First-principles data

transition-state theory on optB88-vdW//r²SCAN+rVV10 (no better than guessing on published processes) run on bare Si(100), with buckled dimers (p(2×2)) versus methylated amorphous SiO2 (a model of SiOCH), with 2.8 Si-CH3 and 1.4 OH per nm², initial uptake of methylsilane with no inhibitor, precursor partial pressure 10 Pa (remark: r2SCAN+rVV10 missed its lab check on sticking probabilities; first steps on ideal surfaces, not a film's selectivity; one patch of a glass that a learned potential made; the limits are for a further step that takes 1 s or no time; the slab may have a lower form; this approach missed its lab check on selectivity; uptake on bare Si may be too low) finished: lower bound of the common logarithm of the bare Si to SiOCH uptake-rate ratio at T = 600 °C = 6.4, log10 uptake rate ratio (bare Si/SiOCH, 600 °C, upper bound) = 7.5